Simulation summary

Calculations on ordered Cd0.25Hg0.25Zn0.5Se (R3m) with DFT-r2SCAN yield an electron effective mass of 0.07 m_0.
Calculations on MgGeSe2 (P63mc) with r2SCAN+rVV10 yield an electron effective mass of 0.35 m_0.
With DFT-PBEsol, we obtain for Bi2Te2O7 (C2/m) (remark: doubtful) an electron effective mass of 0.67 m_0.
With HLE16, we obtain for BaCl4 (P-1) (remark: doubtful) an electron effective mass of 3.84 m_0.
With PBEsol+D3(BJ), we obtain for ordered Sr0.5Ca0.5O (P4/nmm) (2 + 2 superlattice) (remark: doubtful) an electron effective mass of 0.54 m_0.
Calculations on ZnSc6GeN8 (P-42m) with DFT-PBEsol yield an electron effective mass of 0.44 m_0.
Calculations on Al4ZrSiO10 (Amm2) with DFT-r2SCAN (remark: doubtful) yield an electron effective mass of 2.69 m_0.
With GLLB-SC, we obtain for SrCa2PbTeSe3 (Pm) an electron effective mass of 0.35 m_0.
With DFT-r2SCAN, we obtain for AcNaSeTe (R3m) an electron effective mass of 0.50 m_0.
With DFT-r2SCAN, we obtain for K3NaMo2O8 (P-3m1) (remark: doubtful) an electron effective mass of 4.99 m_0.
With DFT-PBEsol, we obtain for LiK2BiCl6 (R3) (remark: doubtful) an electron effective mass of 0.98 m_0.
With r2SCAN+D3(BJ), we obtain for Lu2Ge2O7 (C2/m) an electron effective mass of 0.41 m_0.
With DFT (LDA), we obtain for ZnCaAsCl (R-3m) an electron effective mass of 0.15 m_0.
Calculations on WAg2Se4 (I-42m) with r2SCAN+rVV10 yield an electron effective mass of 1.23 m_0.
Calculations on ordered NaBr0.25Cl0.75 (Amm2) with DFT-HSE06 yield an electron effective mass of 0.48 m_0.
Calculations on Al7PSb6 (I-4m2) with DFT-r2SCAN yield an electron effective mass of 0.28 m_0.
Calculations on Li2RbP (R-3m) with PBEsol+D3(BJ) yield an electron effective mass of 0.23 m_0.
Calculations on CuAgSO4 (I-4) with TASK yield an electron effective mass of 0.58 m_0.
Calculations on VScBa2O6 (Fm-3m) with DFT-r2SCAN yield an electron effective mass of 0.96 m_0.
With AM05, we obtain for Ca2BaO3 (Immm) (remark: doubtful) an electron effective mass of 0.50 m_0.
With DFT-PBEsol, we obtain for Cs6B2AsP3 (P1) (remark: doubtful: two programs disagree under PBEsol) an electron effective mass of 0.63 m_0.
With DFT-r2SCAN, we obtain for YLa3O8 (Cm) an electron effective mass of 1.40 m_0.
With BEEF-vdW, we obtain for AuKCsP (Ama2) an electron effective mass of 0.36 m_0.
Calculations on AgRhSnS4 (Imma) with TASK yield an electron effective mass of 0.37 m_0.
With HISS, we obtain for Be2GeSiAs4 (I-4) an electron effective mass of 0.30 m_0.
Calculations on K2HOCl (P21/m) with r2SCAN+D4 yield an electron effective mass of 0.47 m_0.
With DFT-r2SCAN, we obtain for CaSrSF2 (I4mm) (1 + 1 superlattice) an electron effective mass of 0.77 m_0.
Calculations on SnHgAg2STe3 (Cm) with DFT-HSE06 yield an electron effective mass of 0.07 m_0.
Calculations on ordered SrCaMgSb1.5As0.5 (Cm) with SOGGA yield an electron effective mass of 0.26 m_0.
With DFT-r2SCAN, we obtain for HgAg2GeS2Se2 (Fmm2) (remark: doubtful: the gap is so narrow that the bands may be inverted) an electron effective mass of 0.05 m_0.
With LDA+U, we obtain for HfZnO3 (R-3) an electron effective mass of 1.75 m_0.
With r2SCAN+D3(BJ)-ATM, we obtain for Cs2KRbAu2P2 (Pm) an electron effective mass of 0.37 m_0.